formula, space group, theory, remark, PbSbO2Cl–SnSbO2Cl mixing energy (Cmcm endmembers as reference) [meV/atom]
SnPbSb2O4Cl2, Amm2, DFT (LDA), doubtful: it includes the strain energy of another functional's geometry, -0.293